Calculations on Cu_2 on NH-terminated TiN(111), NH filling every site of the next N layer (unreacted with the surface) with DFT (PBEsol) (remark: the same calculation in r2SCAN+rVV10 missed its lab check; an idealized termination) yield an energy of the heaped or upright form less the flat-lying form of 0.44 eV.